Q: What does mBEEF give for TaPd₂ (Immm)?
A: The mean density of states in a window of roughly ±0.4 eV centred on E_F is 0.565 states/eV per atom.